Simulation summary

Compound & Symmetry & System & Theory & Remark & Result \\
\hline
alpha-quartz silica & P3$_2$21, trigonal & hydrogen–vacancy defect pair ($\mathrm{H_{i}}$–$\mathrm{V_{Si}}$), M$_{tot}$ = 0 μ_B at q = -1, M$_{tot}$ = 1 μ_B at q = -2 & r2SCAN & a lower electronic state was found; one charge is never the lowest (negative U); one vibration describes it poorly; such values missed their lab check & electron–phonon coupling strength (Huang–Rhys factor) in charge state -1, from the geometry of charge state -2 44; effective vibrational energy ħΩ of the charge -1 state along the -1/-2 configuration coordinate 44 meV; effective vibrational energy ħΩ of the charge -2 state along the -1/-2 configuration coordinate 29 meV \\
bare 4H-SiC(11-20) & - & C atom (bonded to H and 2 C, and to Si of the surface; one of 2 alike) of intact adsorbed aniline, coverage 0.93 per nm² & HSE06 ΔSCF on r²SCAN+rVV10 geometries & - & BE(C 1s) relative to E$_{vac}$ of the surface prior to adsorption (single-line experimental calibration) 289.47 eV; C 1s relative binding energy (substrate line set to zero) 1.58 eV \\
amorphous In-Ga-Zn oxide (In:Ga:Zn = 3:1:2) & - & O atom (bonded to 1 In and 3 Zn; 3.30 Å from the defect) at an O vacancy with one H 4.4 Å away (charge -1; as H on metal; the missing O was bonded to 3 In; the metals nearest to the vacant site are In at 1.5 Å, In at 2.2 Å, Ga at 2.5 Å, In at 2.7 Å and In at 3.5 Å) & HSE06 on r²SCAN geometries & such values missed their lab check; a learned potential made the glass; it may ionize in a larger cell; metals trap two of the electrons, and in HSE06 such forms are almost never as stable as charge +1; includes a lasting rearrangement of the glass & ¹⁷O quadrupole coupling C_Q (eQV_zz/h) 2.27 MHz \\
Zn$_2$SnO$_4$ (P$_{4122}$) doped with 3.1×10^21 cm^-3 Si on Zn sites (12.5% substitution) & - & dopants neutral and periodically repeated, 4-fold coordinated by O, cell held at the undoped r2SCAN lattice, Wyckoff site symmetry 1 & r2SCAN & not checked against measurements; the host is distorted throughout the cell & Δc/c upon cell relaxation 0.029 %; relative linear expansion perpendicular to c expected on cell optimization 0.425 %; linear lattice strain per unit dopant concentration 0.95 Å^3; calculated bandgap variation arising from impurity-induced lattice strain alone -0.028 eV \\